Computed values

When the (001) surface of MnP-type PtGe [Pnma] (12.1 Å film) is calculated with DFT (PBEsol), the electron work function is 4.64 eV. We ran PET-OMat-S (machine-learned potential) on a (010)-oriented surface of BiSb [P2₁/m, #11] (11.2 Å thin film) and found that its surface energy is 0.53 J m-2. We ran DFT (PBE) on La₄Al₃FeO₁₂ [Im3̄m, #229] and found that its cell volume per atom is 11.1 Å^3/atom. We ran r2SCAN+rVV10 on P substituting for Te (next to 3 Ti) in HfTiSe2Te2 [P3m1] (1 in 8) and found that its mean density of states in a window of roughly ±0.4 eV centred on E_F is 0.250 states/eV per atom. When a neutral tellurium-site vacancy (V(Te)) (next to 3 Sn) in TiSnS₂Te₂ [P3m1, #156] (relative to the pure elements, supercell of 24 atoms) is calculated with PBE+D3(BJ), the formation energy E_f is 0.13 eV. When LuYIr6C4 [P6/mmm] is calculated with SCAN, the mean density of states in a window of roughly ±0.4 eV centred on E_F is 0.402 states/eV per atom. When a (100)-oriented surface of TaW₂ [Fmmm, #69] (8.0 Å thin film) is calculated with DFT (PBEsol) (remark: doubtful: the cells may differ in a second way, such as a distortion that only some of them made, so their differences needn't come from the stated change), the electron work function is 4.20 eV. When bulk TaB (Cmcm) is measured, the band gap is 0 eV (a metal, no gap). When a (001)-oriented surface of CrB-type TaB (4.7 Å thin film) is calculated with DFT (PBE), the calculated band gap is 0.00 eV. When Ge substituting for P in rock-salt SnP [Fm-3m] (1 in 16) is calculated with MACE-MPA-0 (machine-learned potential), the substitution energy is 0.41 eV. We ran HSE03 on Sc3AlN4 [Pm-3m] and found that its calculated band gap is 1.25 eV. We ran DFT (PBE) on TiSi [Cmmm] and found that its mean density of states in a window of roughly ±0.2 eV centred on E_F is 0.569 states/eV per atom and its mean Fermi speed is 4.151 10⁵ m/s. We ran DFT (PBE) on the (100) surface of Ru3Rh4 [C2/m] (13.4 Å film) and found that its electron work function is 4.71 eV. When a (101̄0)-oriented surface of Pt₂Si [P6̄2m, #189] (22.5 Å thin film) is calculated with PET-OMAD-S (machine-learned potential), the surface energy is 1.74 J m-2. We ran HSE06 hybrid DFT on the (11-20) surface of CdHgSe2 [P3m1] (4.4 Å film) and found that its calculated lowest direct band-gap energy E_dir is 2.535 eV. When a neutral aluminum-site vacancy (V(Al)) in LiRhAl₂ [Fm3̄m, #225] (simulation box of 32 atoms) is calculated with DFT (PBEsol), the mean density of states in a window of roughly ±0.4 eV centred on E_F is 0.372 states/eV per atom. We ran PET-OMat-S (machine-learned potential) on Al₃Ga₃As₂Sb₄ [C222, #21] and found that its longitudinal sound speed in the polycrystalline material is 4.488 km/s, its aggregate shear-wave velocity V_S is 2.624 km/s and its θ_D from the mean sound velocity is 285.6 K. We ran SevenNet-0 (machine-learned potential) on AlGa₃O₆ [R3, #146] and found that its cell volume per atom is 9.7 Å^3/atom. When the (010) surface of ZrSiN2F2 [Fdd2] (4.9 Å film) is calculated with DFT (PBEsol), the mean nearest-neighbour distance is 1.745 Å, the distance between the top and bottom atomic planes of the slab is 4.838 Å and the separation of the closest pair of atoms is 1.651 Å. When a neutral phosphorus-site vacancy (V(P)) (next to 1 Al and 3 Ga) in InGaAlP₃ [P3m1, #156] (simulation box of 24 atoms) is calculated with revPBE (remark: doubtful: the moment doesn't fit the electron count, so bands are partly filled on this k-mesh), the net spin magnetic moment per cell is 0.555 Bohr magnetons and the maximum spin magnetic moment on a single atom is 0.102 Bohr magnetons. When niobium at the hafnium position (Nb(Hf)) (15-fold site) in Hf₅Ga₃ [P6₃/mcm, #193] (5% Nb substitution) is calculated with DFT (PBE), the mean density of states in a window of roughly ±0.4 eV centred on E_F is 0.697 states/eV per atom. We ran r2SCAN meta-GGA on a (110)-oriented surface of zircon LuVO₄ (5.0 Å thin film) and found that its mean nearest-neighbour distance is 1.787 Å, its distance between the top and bottom atomic planes of the slab is 4.472 Å and its separation of the closest pair of atoms is 1.683 Å. We ran DFT (PBEsol) on nitrogen at the carbon position (N(C)) (next to 4 Ta and 2 V) in VTaC₂ [P4/mmm, #123] (site fraction 1/16) and found that its mean density of states in a window of roughly ±0.4 eV centred on E_F is 0.493 states/eV per atom. When a (112̄0)-oriented surface of pilsenite (Bi₄Te₃) (8.9 Å thin film) is calculated with DFT (PBE), the surface energy is 0.35 J m-2. When a (112̄0)-oriented surface of CdZnO₂ [R3m, #160] (6.9 Å thin film) is calculated with DFT (PBEsol), the surface energy is 0.91 J m-2.